Simulation summary

| formula | space group | theory | V/N [Å3/atom] |
|---|---|---|---|
| In$_3$PdNb$_{12}$ | Pmmm, #47 | r2SCAN meta-GGA | 18.3 |
| Co$_3$NbTi$_2$ | Imma, #74 | r2SCAN meta-GGA | 13.8 |
| FeOF | P21/c | r2SCAN+U | 11.1 |
| ScPt2 | C2/m | r2SCAN meta-GGA | 16.4 |
| AuAg$_2$Cu | I4/mmm, #139 | r2SCAN meta-GGA | 15.9 |
| Al$_4$GaFe$_5$ | P4/mmm, #123 | r2SCAN meta-GGA | 12.8 |
| C$_{15}$H$_{15}$NO$_4$ | P-1, #2 | r2SCAN+rVV10 | 8.9 |
| Cu$_2$Br$_3$Cl | C2/m, #12 | r2SCAN+U+rVV10 | 23.9 |